DFT results

Q: What does SevenNet-l3i5 (machine-learned potential) give for BaHfAs2 in P63/mmc (remark: without LO-TO splitting)?
A: The maximum zone-center phonon frequency (no LO-TO splitting) is 179 cm-1.